clean Ir(111), surface Ir atom (bonded to H and 9 Ir, and to C of the adsorbate; 0.2 Å above the adsorbate-free surface's top heavy atom) beside the adsorbed product of the step Me* → CH2* + H* (earlier: Me is adsorbed alone), coverage = 0.98/nm2 by RPBE ΔSCF on r2SCAN+rVV10 geometries (remark: the product may have lower forms) => BE(Ir 4f7/2) relative to the Fermi edge with single-line experimental calibration 60.62 eV, Ir 4f7/2 binding energy shift relative to the substrate peak -0.19 eV